Computed values

rhombohedral NaNbO3 (space group R3c), fluorine substituting for oxygen, substitution level 1/18
functional: DFT-PBE
unit cell dimension a: 5.606 Å
c lattice constant: 13.73 Å
mean distance between the dopant and the closest atom: 2.264 Å
per-atom volume change ΔV/V_0: -0.251 %

Ti8C5 (space group R-3m), N substituting for C (site 2 of 3), 1 in 10
functional: DFT-PBEsol
unit cell dimension a: 6.054 Å
c lattice constant: 14.72 Å
doped-site bond distance d_avg, averaged over the 6 nearest neighbours: 2.128 Å
per-atom volume change ΔV/V_0: -0.712 %

Ga1 Se1 Te1 Tl1 (space group Ama2), arsenic substituting for selenium (site 2 of 2), substitution level 1/8
functional: DFT (r2SCAN)
unit cell dimension a: 6.683 Å
lattice constant b: 11.74 Å
c lattice constant: 11.81 Å
doped-site bond distance d_avg, averaged over the 2 nearest neighbours: 2.468 Å
per-atom volume change ΔV/V_0: -1.365 %

ordered W0.25Mo0.75S1.5Se0.5 (space group P3m1), bromine substituting for selenium (next to 3 W), substitution level 1/6
functional: PBE+D3(BJ)
unit cell dimension a: 3.175 Å
c lattice constant: 24.50 Å
doped-site bond distance d_avg, averaged over the 3 nearest neighbours: 2.619 Å
per-atom volume change ΔV/V_0: -0.313 %

C1 Hf1 N2 Ti2 (space group P3m1), tungsten substituting for hafnium, substitution level 1/4
functional: DFT (r2SCAN)
unit cell dimension a: 3.086 Å
c lattice constant: 7.520 Å
doped-site bond distance d_avg, averaged over the 6 nearest neighbours: 2.207 Å
per-atom volume change ΔV/V_0: -1.379 %

Cd1 S3 Sn1 (space group R3m)
functional: PBE+D3(BJ)
unit cell dimension a: 3.849 Å
c lattice constant: 25.32 Å
crystal density: 5.020 g cm⁻³
mean NN distance: 2.571 Å
average interlayer distance d: 8.438 Å

C1 N2 Ti3 (space group P-3m1), zirconium substituting for titanium (next to 6 N), substitution level 1/12
functional: DFT (r2SCAN)
unit cell dimension a: 3.046 Å
c lattice constant: 7.452 Å
doped-site bond distance d_avg, averaged over the 6 nearest neighbours: 2.192 Å
per-atom volume change ΔV/V_0: 2.497 %

ordered TiW0.5Mo0.5Si2 (space group Pmm2)
functional: DFT (r2SCAN)
unit cell dimension a: 3.120 Å
lattice constant b: 7.849 Å
c lattice constant: 4.779 Å
crystal density: 6.921 g cm⁻³
mean NN distance: 2.570 Å
avg. distance from Mo to its 12 NNs: 2.764 Å

rutile-type SiO2, nitrogen substituting for oxygen, 25% N-doped
functional: DFT-PBE
unit cell dimension a: 4.282 Å
c lattice constant: 2.752 Å
doped-site bond distance d_avg, averaged over the 3 nearest neighbours: 1.834 Å
per-atom volume change ΔV/V_0: 3.269 %

O3 Sc2 (space group C2/m), chlorine substituting for oxygen (4-fold site), substitution level 1/18
functional: DFT (r2SCAN)
unit cell dimension a: 11.79 Å
lattice constant b: 3.159 Å
c lattice constant: 6.951 Å
doped-site bond distance d_avg, averaged over the 4 nearest neighbours: 2.521 Å
per-atom volume change ΔV/V_0: 2.733 %

Pt1 Se6 Sn1 Ti1 (space group P3m1)
functional: PBE+D3(BJ)
unit cell dimension a: 3.712 Å
c lattice constant: 16.77 Å

HfTiSi2 (space group Pmc21)
functional: DFT-PBEsol
unit cell dimension a: 3.691 Å
lattice constant b: 5.098 Å
c lattice constant: 6.672 Å
crystal density: 7.473 g cm⁻³
mean NN distance: 2.517 Å
min. internuclear distance: 2.415 Å